{"compound": "ordered GaP₀.₅As₀.₅", "space_group": "F4̄3m", "system": "P_Ga× (next to 2 As and 2 P), 32-atom supercell, referenced to the pure elements", "method": "SevenNet-l3i5 (machine-learned potential)", "defect formation energy [eV]": 1.80}
{"compound": "MoSiC₂", "space_group": "P3m1", "system": "V_Si× (site 1 of 2), 32-atom supercell, referenced to the pure elements", "method": "GGA-PBEsol", "defect formation energy [eV]": 5.77}